DFT results

* W3Mg2O8 (P6_3mc): derived from HSE06, and from the study of doping limits (r2SCAN, against HSE06's band edges) energy difference between the n-type and p-type doping limits 2.74 eV